Calculated properties

According to PBEsol, SnHfO4 (space group F-43m) has a static dielectric constant of 4.

At the PBE level, Na2ClBr (space group R-3m) (+1% biaxial strain in the (10-10) plane) shows a static dielectric constant of 7.

According to LDA, Mg3ZnO4 (space group Pm-3m) (at 15 GPa) has a static dielectric constant of 10.

According to PBEsol, ferroelectric orthorhombic HfO2 (+2% biaxial strain in the (001) plane) has a static dielectric constant of 24. In the lab, HfO2 (orthorhombic ferroelectric, Pca21) shows a static permittivity of 30 (approximate value, polycrystalline film).

According to PBE, GeHfO4 (space group #65) has a static dielectric constant of 22.

According to PBE+D3(BJ), wurtzite ZnSe has a static dielectric constant of 10. In the lab, ZnSe (zincblende, F-43m) shows a static permittivity of 9.2.

At the PBEsol level, NaCl-type RbBr (+1.5% biaxial strain in the (110) plane) shows a static dielectric constant of 5. As measured, unstrained RbBr (Fm-3m) has a static permittivity of 4.83 (300 K).

According to PBEsol, 4H-SiC (-3.6% biaxial strain in the (0001) plane, other dimensions held) has a static dielectric constant of 10. Experiment gives unstrained SiC (4H, P63mc) a static permittivity of 10 (300 K).

According to LDA, ZrPCl (space group P3m1) has a static dielectric constant of 21.

At the PBE level, hexagonal Y2O3 (space group #164) (at 5 GPa) shows a static dielectric constant of 19. When Y2O3 (cubic, Ia-3) at ambient pressure is measured, the static permittivity is 15.

At the PBE level, Al4Sb3Bi (space group #115) (remark: doubtful) shows a static dielectric constant of 17.

At the PBE level, willemite-II Si3N4 (+3% biaxial strain in the (111) plane, other dimensions held) shows a static dielectric constant of 10. In experiments on unstrained Si3N4 (phase not stated), the static permittivity is 7 (298 K).